Computed values

Task: estimate the HSE06 hybrid DFT result for Sc on Zn's site in MgZn7Se8 (F-43m) (an ordered alloy, on the 4b site with 4 Se neighbours at a mean 2.47 Å).
Answer: r_min(Sc–Se), charge state q = +1 2.56 Å and magnitude of the Sc displacement from its lattice site for defect charge +1 0.03 Å